First-principles data

* Ba3Al2S6 [C2/c], (11-1) surface, ending in BaS over S, from the bulk band edges: r2SCAN+rVV10 ionization potential (IP) 5.16 eV
* mercury beryllium telluride (HgBeTe2) [I-42d, tetragonal], (101)-oriented surface, terminated by half a plane of Te over Hg, from the bulk band edges: r2SCAN+rVV10 ionization potential (IP) 5.48 eV